Q: What does SG4 give for Au4Ag5In(100) (No. 12) (14.5 Å film)?
A: The density of states within about 0.2 eV of the Fermi level is 0.292 states/eV per atom.

Task: estimate the PBEsol result for Sc5HfN6 (No. 12).
Answer: bulk modulus 225 GPa

Task: estimate the PET-OMat-S (machine-learned potential) result for Fe5Al2 (R-3m).
Answer: lowest optical phonon at the zone centre (negative if imaginary) 160.6 cm⁻¹

Task: estimate the LDA result for a Sb dopant on a Sn site (site 2 of 2) in ZrTaSn2S8 (No. 10) (1 in 4).
Answer: density of states within about 0.4 eV of the Fermi level 0.331 states/eV per atom

Q: What does PBEsol give for neutral Fe on the Ti site in TiFe2Co5 (No. 139) (32-atom cell) (remark: doubtful)?
A: The mean outward shift of the defect site's first shell of neighbours is -0.025 Å and the largest shift of a host atom is 0.046 Å.

Task: estimate the TPSSh result for ZnYInGeN4 (No. 5) (remark: doubtful: it includes the strain energy of another functional's geometry).
Answer: energy of mixing from ZnY2GeN4 and ZnIn2GeN4 in the I-42m structure -18.43 meV/atom

Q: What does LDA give for RuGeSi(001) (No. 129) (21.5 Å film)?
A: The density of states within about 0.2 eV of the Fermi level is 0.357 states/eV per atom.

Q: What does r2SCAN give for Br substituting for S (site 1 of 4) in YInGeS4 (P21) (1 in 16) (remark: doubtful)?
A: The computed widest gap near the Fermi level is 0.582 eV.

Q: What does PBEsol give for ordered PbS0.2Te0.8(010) (No. 12) (9.0 Å film)?
A: The surface energy is 0.3 J/m².

Task: estimate the SCAN result for a Ga dopant on a Mo site (site 2 of 2) in Zn3Mo2O9 (No. 11) (1 in 4).
Answer: computed widest gap near the Fermi level 2.576 eV and computed gap between filled and empty levels 0.053 eV

Q: What does mTASK give for a 2D sheet of manganese(II) fluorosulfate (MnS2O6F2) (No. 147) (2 layers)?
A: The magnetic moment is 0.5 μB per atom.

Task: estimate the DD-RSH-CAM result for F substituting for O (site 1 of 3) in CuB2SnO6 (P-1) (1 in 18).
Answer: computed gap between filled and empty levels 2.668 eV, net spin moment of the cell 2 μB and largest spin moment on one atom 0.915 μB

Q: What does SG4 give for P substituting for Te (site 1 of 5) in Cd6STe5 (P3m1) (1 in 15)?
A: The computed gap between filled and empty levels is 0.000 eV.

Q: What does HSE06 give for a Ga dopant on a Si site (site 4 of 5) in ordered Ge0.125Si0.875 (No. 51) (1 in 28) (remark: doubtful: it includes the strain energy of another functional's geometry)?
A: The substitution energy is 0.9 eV.

Q: What does PBEsol give for Co5Ni(10-10) (No. 189) (7.4 Å film)?
A: The work function is 4.5 eV.

Q: What does PBEsol give for Ga2Al3PAs4 (No. 44)?
A: The formation energy is -0.4 eV per atom.

Q: What does HSE12s give for Zr2Al3(110) (No. 83) (18.7 Å film)?
A: The computed band gap is 0.0 eV.

Q: What does LDA give for MgCdSSe(11-20) (No. 156) (4.2 Å film) (remark: doubtful: it includes the strain energy of another functional's geometry)?
A: The surface energy is 0.5 J/m².

Q: What does vdW-DF-C09 give for Ir4Rh(10-11) (No. 166) (9.3 Å film)?
A: The work function is 5.0 eV.

Q: What does r2SCAN give for Ga substituting for Ge (site 1 of 3) in HfCo6Ge4Si2 (P312) (1 in 12)?
A: The substitution energy is -0.1 eV.

Q: What does HSE06+D3 give for a 2D sheet of CdHgAsBr (No. 51) (2 layers)?
A: The mean distance to the nearest neighbour is 2.591 Å, the height between the outermost atoms is 19.31 Å and the mean spacing of the layers is 9.790 Å.

Task: estimate the PBEsol result for a neutral missing Ag atom (next to 2 Ag, 4 Al and 6 Zn) in Ag3Zn4Al2 (No. 12) (36-atom cell).
Answer: density of states within about 0.4 eV of the Fermi level 0.323 states/eV per atom

Task: estimate the r2SCAN-L result for LaIrIn2(001) (No. 63) (4.1 Å film).
Answer: computed band gap 0.0 eV

Q: What does r2SCAN give for ZrCuGe(001) (No. 62) (11.0 Å film)?
A: The work function is 3.4 eV.